ordered NaCaAs0.5P0.5 (space group P-4m2)
functional: r²SCAN+D3(BJ)
V/N: 26.1 Å^3/atom